Calculated properties

PBE+D3(BJ) run on rhombohedral SnPbGe2 [R3m, no. 160], (11-20) face, 4.5 Å film finished: computed smallest direct gap = 0.813 eV